First-principles data

Rh$_2$SnTi [#139] by r²SCAN → rigidity modulus 77 GPa, Young modulus 206 GPa
Cl$_4$N$_3$Sb [#14] by r²SCAN+rVV10 → rigidity modulus 4 GPa, Young modulus 12 GPa
LiLuSTe [#160] by r²SCAN → rigidity modulus 21 GPa, Young modulus 55 GPa
Ba$_3$Bi$_4$Li$_4$ [#71] by r²SCAN+rVV10 → rigidity modulus 24 GPa, Young modulus 57 GPa